Cd4Hg2S3Te3 (P1), neutral Te-on-Cd antisite (site 2 of 4), 24-atom cell, from the pure elements by HSE06 hybrid DFT (remark: doubtful: it includes the strain energy of another functional's geometry) => ΔE_f 2.89 eV
SiBiTe3 (R-3) by r²SCAN+D3(BJ) => cell volume per atom 33.6 Å³ per atom